Calculated properties

Calculations on MgCa₃O₄ in Cmmm (+1.6% uniaxial strain parallel to [001]) with r2SCAN meta-GGA yield a longest distance from Ca to its first shell of neighbours of 2.408 Å and a mean transverse strain of -0.362 %.
With r2SCAN meta-GGA, we obtain for calcium dioxide (CaO₂) in Immm (P = 10 GPa) a longest distance from Ca to its first shell of neighbours of 2.355 Å and a change in volume of -7.870 %.
With r2SCAN meta-GGA, we obtain for MgCaLi₂Br₄Cl₂ in P1 a longest distance from Ca to its first shell of neighbours of 2.931 Å.
With HSE06 hybrid DFT, we obtain for FeCaOS in P2₁ (-2.4% (100) biaxial strain) a longest distance from Ca to its first shell of neighbours of 2.303 Å.